Simulation summary

crystal, space group, system, method, result
AgHgAsTe3, Cc, "temperature: 300, doping: 20", a relaxation time of 10 fs in r²SCAN with spin-orbit coupling, "(S²σ)_max for electron doping (CRTA, τ = 10 fs, T = 300 K) 11.2 μW/(cm K²); p-type power factor maximised over carrier concentration at 300 K for a 10 fs scattering time 8.1 μW/(cm K²)"
potassium copper antimonide K₃Cu₃Sb₂, "R3̄m, #166", "temperature: 300, doping: 20", a relaxation time of 10 fs in r²SCAN with spin-orbit coupling, "(S²σ)_max for electron doping (CRTA, τ = 10 fs, T = 300 K) 14.5 μW/(cm K²); p-type power factor maximised over carrier concentration at 300 K for a 10 fs scattering time 27.5 μW/(cm K²)"
strontium calcium silicide SrCaSi, "Pnma, #62", "temperature: 300, doping: 20", a relaxation time of 10 fs in r²SCAN with spin-orbit coupling, "(S²σ)_max for electron doping (CRTA, τ = 10 fs, T = 300 K) 3.2 μW/(cm K²); p-type power factor maximised over carrier concentration at 300 K for a 10 fs scattering time 12.6 μW/(cm K²)"
β-Li3N, P63/mmc, "temperature: 300, doping: 21", r²SCAN, "(S²σ)_max for electron doping (CRTA, τ = 10 fs, T = 300 K) 5.1 μW/(cm K²); maximum n-type power factor along the best axis at 300 K (τ = 10 fs) 6.7 μW/(cm K²); thermoelectric power factor (PF) anisotropy ratio, best/worst axis, with electron doping optimized for the best axis (T = 300 K) 1.5; conductivity effective mass m*_c at 300 K for a hole concentration of 10²¹ cm⁻³ 1.80 mₑ; Fermi surface complexity factor at a hole concentration of 10²¹ cm⁻³ and 300 K 2.4; p-type power factor maximised over carrier concentration at 300 K for a 10 fs scattering time 14.0 μW/(cm K²)"
Li-Zr-Ir-Sn compound LiZrIrSn, "F4̄3m, #216", "temperature: 300, doping: 20", a relaxation time of 10 fs in r²SCAN, "(S²σ)_max for electron doping (CRTA, τ = 10 fs, T = 300 K) 41.8 μW/(cm K²); p-type power factor maximised over carrier concentration at 300 K for a 10 fs scattering time 34.5 μW/(cm K²)"
Cs-Sn compound CsSn, "C2/c, #15", "temperature: 300, doping: 20", a relaxation time of 10 fs in r²SCAN, "(S²σ)_max for electron doping (CRTA, τ = 10 fs, T = 300 K) 11.5 μW/(cm K²); p-type power factor maximised over carrier concentration at 300 K for a 10 fs scattering time 5.8 μW/(cm K²)"
BiHgO₂Br, "C2/c, #15", "temperature: 300, doping: 18", a relaxation time of 10 fs in r²SCAN with spin-orbit coupling, "(S²σ)_max for electron doping (CRTA, τ = 10 fs, T = 300 K) 3.1 μW/(cm K²); p-type power factor maximised over carrier concentration at 300 K for a 10 fs scattering time 12.1 μW/(cm K²)"